First-principles data

According to DFT (r2SCAN), BaPtGa4 (space group #51) has a ratio of absorption cross-section to particle volume for a small sphere suspended in water at wavelengths of 400 to 700 nm of 13 μm²/μm³ and a ratio of absorption cross-section to particle volume for a small sphere suspended in water at wavelengths of 700 to 1350 nm of 5.0 μm²/μm³.
At the DFT (r2SCAN) level, Ta2CoRhSn2 (space group #6) shows an energy separation ΔE to the next valence band of 0.00 eV.
At the r2SCAN+rVV10 level, GdICl2 (space group #12) shows an E_form of -2.28 eV per atom.
At the DFT (r2SCAN) level, CaMg6ZnO8 (space group #123) shows a r2SCAN Eg w/o SOC of 3.75 eV.
According to r2SCAN shifted to the HSE06 gap with spin–orbit coupling, Sr4BiSbO (space group Cmcm) has a refractive index along the a axis at 589 nm of 3.20, a nb(589 nm) of 3.39 and a refractive index for 589 nm light polarised parallel to the c-axis of 3.20.
At the r2SCAN+rVV10 shifted to the HSE06 gap level, Cs3Pr2ErTe6 (space group #12) (remark: 4f levels left out) shows a calculated offset of the absorption onset above the band gap of 0.74 eV, a direct-transition absorption onset at α = 10 × 10⁴ cm⁻¹ of 2.74 eV, a direct optical absorption coefficient α at λ = 589 nm of 0.00 per μm and a maximum theoretical PV efficiency for a 0.5-micrometer-thick absorber (direct absorption only) of 7.0 %.
According to DFT (r2SCAN), RhPdP (space group #62) has an Im ε_inter at ħω = 0.5 eV of 24, an Im ε_inter at ħω = 0.75 eV of 31, an Im ε_inter at ħω = 1 eV of 31, an Im ε_inter at ħω = 1.25 eV of 33, an Im ε_inter at ħω = 1.5 eV of 28 and an Im ε_inter at ħω = 2 eV of 19.
According to DFT (r2SCAN), Rh2MnIn (space group #225) has a V/N of 15.3 Å³/atom.
At the r2SCAN+rVV10 level, Ba2OClF (space group #156) shows a mean Bader charge on barium atoms of 1.56 e, a mean Bader charge on oxygen atoms of -1.45 e, a mean Bader charge on chlorine atoms of -0.83 e and a mean Bader charge on fluorine atoms of -0.85 e.
According to r2SCAN+U, CuV6O15 (space group #2) has a calculated band gap of 0.00 eV.
At the DFT (r2SCAN) level, YMgAgAl (space group #216) shows a mean Bader charge on yttrium atoms of 1.46 e, a mean Bader charge on magnesium atoms of 1.52 e, a mean Bader charge on silver atoms of -1.50 e and a mean Bader charge on aluminum atoms of -1.48 e.
At the hybrid DFT (HSE06) level, Cu3WSe4 (space group #215) shows a calculated band gap of 0.00 eV.